DFT results

monoclinic ZrO$_{2}$ [No. 14], Rh-on-Zr substitution ($\mathrm{Rh_{Zr}}$), charge 0, spin 1/2, about C1 symmetry by DD-PBE0 on HSE06 geometries -> net spin on all the O atoms 0.30 electrons, net spin on all the Rh atoms 0.69 electrons, net spin on all the Zr atoms 0.01 electrons
wurtzite ZnO [P63mc], Pt on Zn's site, charge -1, spin 1/2, about Cs symmetry by r2SCAN on HSE06 geometries -> net spin on all the O atoms 0.34 electrons, net spin on all the Pt atoms 0.57 electrons, net spin on all the Zn atoms 0.09 electrons
α-quartz SiO$_{2}$ [No. 154], Tc-on-Si substitution ($\mathrm{Tc_{Si}}$), charge +1, spin 1, about C2 symmetry by DD-PBE0 on HSE06 geometries -> net spin on all the O atoms 0.54 electrons, net spin on all the Si atoms 0.02 electrons, net spin on all the Tc atoms 1.43 electrons